Relaxed structures from a DFT study of NiCp(NO) adsorbed on Si-terminated NiSi2(111) precovered with 2.6 N(CH3)2 per nm²

They can include metastable forms and reference structures, such as a clean host or a free molecule. Learned potentials proposed many of the starting structures, and made any amorphous part.

A slab (C11H23N4Ni37OSi72), relaxed in rev-vdW-DF2 with the first 54 atoms held:
148
Lattice="11.5344 0 0 -5.7672 9.9891 0 0 0 35" pbc="T T F"
Si 0 2.22 6
Si 3.845 2.22 6
Si 7.69 2.22 6
Si -1.922 5.55 6
Si 1.922 5.55 6
Si 5.767 5.55 6
Si -3.845 8.879 6
Si 0 8.879 6
Si 3.845 8.879 6
Ni 1.922 1.11 6.785
Ni 5.767 1.11 6.785
Ni 9.612 1.11 6.785
Ni 0 4.44 6.785
Ni 3.845 4.44 6.785
Ni 7.69 4.44 6.785
Ni -1.922 7.769 6.785
Ni 1.922 7.769 6.785
Ni 5.767 7.769 6.785
Si 0 0 7.57
Si 3.845 0 7.57
Si 7.69 0 7.57
Si -1.922 3.33 7.57
Si 1.922 3.33 7.57
Si 5.767 3.33 7.57
Si -3.845 6.659 7.57
Si 0 6.659 7.57
Si 3.845 6.659 7.57
Si 1.922 1.11 9.139
Si 5.767 1.11 9.139
Si 9.612 1.11 9.139
Si 0 4.44 9.139
Si 3.845 4.44 9.139
Si 7.69 4.44 9.139
Si -1.922 7.769 9.139
Si 1.922 7.769 9.139
Si 5.767 7.769 9.139
Ni 0 0 9.924
Ni 3.845 0 9.924
Ni 7.69 0 9.924
Ni -1.922 3.33 9.924
Ni 1.922 3.33 9.924
Ni 5.767 3.33 9.924
Ni -3.845 6.659 9.924
Ni 0 6.659 9.924
Ni 3.845 6.659 9.924
Si 0 2.22 10.709
Si 3.845 2.22 10.709
Si 7.69 2.22 10.709
Si -1.922 5.55 10.709
Si 1.922 5.55 10.709
Si 5.767 5.55 10.709
Si -3.845 8.879 10.709
Si 0 8.879 10.709
Si 3.845 8.879 10.709
Si -1.892 3.312 12.281
Si 1.95 3.309 12.279
Si 5.796 3.312 12.284
Si -3.809 6.641 12.278
Si 0.032 6.643 12.283
Si 3.876 6.644 12.278
Si -5.735 9.972 12.283
Si -1.891 9.971 12.274
Si 1.951 9.976 12.278
Ni 3.872 2.195 13.048
Ni 1.957 5.528 13.048
Ni 5.803 5.534 13.048
Ni -3.805 8.858 13.049
Ni 0.032 8.868 13.049
Ni 3.874 8.863 13.048
Ni 0.032 2.201 13.058
Ni 7.721 2.203 13.059
Ni -1.887 5.531 13.057
Si 1.951 1.085 13.867
Si 5.798 1.097 13.868
Si 9.646 1.091 13.863
Si 0.037 4.421 13.865
Si 3.883 4.416 13.851
Si 7.723 4.422 13.862
Si -1.882 7.749 13.868
Si 1.951 7.748 13.853
Si 5.801 7.757 13.851
Si 0.045 2.174 15.477
Si 3.881 2.18 15.456
Si 7.73 2.206 15.478
Si -1.849 5.523 15.476
Si 1.972 5.512 15.455
Si 5.829 5.521 15.455
Si -3.776 8.841 15.456
Si 0.052 8.868 15.458
Si 3.893 8.859 15.455
Ni 9.645 1.082 16.135
Ni 0.064 4.395 16.137
Ni 3.909 4.404 16.131
Ni 7.754 4.428 16.133
Ni 1.965 7.733 16.132
Ni 5.82 7.754 16.131
Ni 1.966 1.065 16.154
Ni 5.81 1.095 16.156
Ni -1.854 7.743 16.156
Si 3.896 6.632 16.85
Si -1.871 3.304 16.93
Si 1.989 3.303 16.909
Si -3.805 6.642 16.909
Si 1.967 9.948 16.908
Si -1.873 9.962 16.938
Si 5.796 3.296 17.018
Si 0.054 6.656 17.02
Si -5.7 9.941 17.02
N 11.458 0.022 18.76
N 5.94 3.398 18.754
N 0.072 6.515 18.761
H 2.172 6.397 18.91
H 6.978 1.577 18.988
H 0.983 1.832 18.978
H 4.821 5.173 18.963
H -2.013 6.702 19.024
H 4.706 8.159 18.975
C 0.204 1.248 19.49
C 6.867 2.551 19.487
C 5.628 4.625 19.472
H 6.509 5.295 19.547
C 1.272 6.096 19.467
C -1.136 6.273 19.532
C 4.788 9.131 19.484
H -0.698 1.887 19.588
H 7.873 3.015 19.568
H 1.307 4.995 19.607
H 3.768 9.563 19.57
H -1.32 5.187 19.68
H 0.565 1.006 20.505
H 6.488 2.38 20.51
H 5.298 4.386 20.498
H 1.307 6.57 20.464
H -1.046 6.747 20.527
H 5.173 8.958 20.505
H -4.364 7.614 21.907
H -2.631 5.561 22.219
C 6.941 6.646 22.345
C 7.856 5.561 22.508
C 5.677 6.239 22.873
H 4.776 6.844 22.913
C 7.159 4.485 23.137
H 7.584 3.524 23.413
C 5.812 4.903 23.363
H 5.033 4.317 23.842
Ni 7.133 6.174 24.394
N 7.541 6.731 25.848
O -3.711 7.134 26.909
